DFT results

## zinc-blende ZnSe (F-43m), -0.5% uniaxial strain along [110]
r2SCAN meta-GGA results
mass density: 5.286 g/cm^3
average distance from each atom to its closest neighbor: 2.450 Å
shortest Se–X distance (X in the first shell): 2.450 Å
longest Se bond length in the first coordination shell: 2.452 Å
average transverse strain: 0.143 %
lab value: unstrained ZnSe (F-43m): density = 5.27 g/cm³ (Irtran 4)

## LaLuTa2O8 (C2)
HSE06 hybrid DFT results
mass density: 8.680 g/cm^3
average distance from each atom to its closest neighbor: 1.967 Å
length of lattice vector a: 7.063 Å
lattice constant b: 11.15 Å
c lattice constant: 5.086 Å
angle between the a and c axes of the conventional cell: 129.8 degrees